Q: What does EAM (force field) give for CoCu [P4/nmm]?
A: The stiffness matrix element C44 is 85.75 GPa, the Poisson's ratio (Voigt–Reuss–Hill average) is 0.316, the longitudinal acoustic velocity (polycrystalline average) is 4.898 km/s, the transverse elastic wave velocity in the polycrystal is 2.542 km/s and the Debye temperature Θ<sub>D</sub> from the average sound velocity is 375.1 K.

Q: What does GGA-PBE give for Ge<sub>2</sub>N<sub>2</sub>O [Cmc2<sub>1</sub>] (+1% (001) biaxial strain, out-of-plane dimension fixed) (remark: doubtful)?
A: The orientationally averaged effective hole mass (harmonic average) is 1.596 m₀.

Q: What does HSE give for Rb<sub>4</sub>TiPtH<sub>12</sub> [P-3m1]?
A: The calculated smallest valence-to-conduction band gap at the same k-point is 2.739 eV.

Task: estimate the GGA-PBEsol result for Sn5Ge4Si [Cm].
Answer: E<sub>form</sub> 0.06 eV atom⁻¹

Task: estimate the SevenNet-l3i5+D3(BJ) (machine-learned potential) result for SrCdAsI [Pmm2] (remark: doubtful: it relaxed to a cell whose proportions differ from the given one's by over 8%).
Answer: B<sub>0</sub> 23 GPa

Task: estimate the PBEsol+SOC result for a sheet of Bi<sub>2</sub>SeTe<sub>2</sub> (remark: doubtful).
Answer: ionization potential 5.71 eV

Task: estimate the GGA-PBE result for a sheet of HfSnS4.
Answer: ionization potential 6.61 eV

As measured, Al (Fm-3m) has a C44 of 28.21 GPa (cubic, single crystal).
Q: What does PBE+D3 give for face-centered cubic Al?
A: The stiffness matrix element C44 is 40.60 GPa.

Experiment gives unstrained CdGa2Se4 (I-4) a smallest direct gap of 2.43 eV (direct, optical absorption).
Task: estimate the HSE06@PBE result for defect chalcopyrite CdGa2Se4 [I-4] (-1% biaxial strain in the (001) plane).
Answer: calculated smallest valence-to-conduction band gap at the same k-point 2.259 eV

Q: What does PBE+D3(BJ) give for Bi<sub>6</sub>TeSe<sub>5</sub> [P3m1] ((0001) plane strained biaxially by -1.5%)?
A: The a-axis length is 4.194 Å, the c is 23.20 Å, the crystallographic density D<sub>x</sub> is 8.346 g cm⁻³, the mean nearest-neighbour (NN) spacing is 2.942 Å, the distance from bismuth to the closest atom in its first coordination shell is 2.864 Å and the longest Bi–X distance (X = first-shell neighbor) is 3.408 Å.

Q: What does SevenNet-0 (machine-learned potential) give for PdCuSn<sub>2</sub> [Pnnm]?
A: The E<sub>form</sub> is -0.30 eV atom⁻¹.

Task: estimate the rev-vdW-DF2 result for TiSn2Se6 [R-3].
Answer: mean density of states in a window of roughly ±0.2 eV centred on E<sub>F</sub> 0.473 states/eV per atom

Task: estimate the GGA-PBE result for a sheet of In<sub>2</sub>Ga<sub>4</sub>Se<sub>3</sub>S<sub>3</sub> (uniaxial strain of +1.5% parallel to the shortest primitive vector).
Answer: orientationally averaged effective hole mass (harmonic average) 2.605 m₀

Task: estimate the LDA result for Cs2LiGaH4F2 [C2/m].
Answer: atomic volume 14.7 Å³ per atom

Task: estimate the GGA-PBE result for a sheet of TaNbS2Se2 (+0.8% biaxial strain in its plane).
Answer: mean density of states in a window of roughly ±0.2 eV centred on E<sub>F</sub> 0.522 states/eV per atom

Task: estimate the r²SCAN result for MnZrO<sub>3</sub> [R3c] (remark: doubtful).
Answer: orientationally averaged effective hole mass (harmonic average) 6.050 m₀

Q: What does GGA-PBEsol give for Fe<sub>6</sub>PtNi [P4/mmm] (-2.25% (110) biaxial strain, out-of-plane dimension fixed)?
A: The net magnetic moment μ is 2.06 μ_B/atom.

Q: What does r²SCAN give for Co<sub>6</sub>PtNi [P-6m2] (remark: doubtful: it includes the strain energy of another functional's geometry)?
A: The E<sub>form</sub> is -0.06 eV atom⁻¹.

Task: estimate the MACE-MPA-0 (machine-learned potential) result for ordered Hf<sub>0.5</sub>Zr<sub>0.5</sub>GeO<sub>4</sub> [Amm2].
Answer: E<sub>form</sub> -2.47 eV atom⁻¹

Task: estimate the GGA-PBE result for TiWCu<sub>4</sub> [F-43m].
Answer: calculated band-gap energy 0.00 eV

Q: What does PET-OMat-S (machine-learned potential) give for TiHfGe2Si2 [C2]?
A: The atomic volume is 16.2 Å³ per atom.

Q: What does PBE+U give for MgY<sub>2</sub>CrO<sub>6</sub> [P2<sub>1</sub>/c]?
A: The largest atomic spin magnetic moment is 2.070 μB.

Experimentally, CdS (sphalerite, F-43m) has a band gap of 2.42 eV (298 K).
Task: estimate the PBE0@PBE result for CdS [P6<sub>3</sub>mc].
Answer: calculated smallest valence-to-conduction band gap at the same k-point 2.780 eV

Q: What does optB88-vdW give for YInAlN<sub>3</sub> [Imm2] (external pressure of 16 GPa)?
A: The calculated band-gap energy is 1.78 eV.